DFT results

Crystal	Space group	Theory	max. atomic moment [μB]	Saturation magnetization [T]	Magnetic energy difference ΔE = E_other − EFM (lowest-energy other order) [meV per magnetic atom]
triclinic Zn₇Mo₆O₂₄	P1̄	r²SCAN+U	0.43	0.00	-7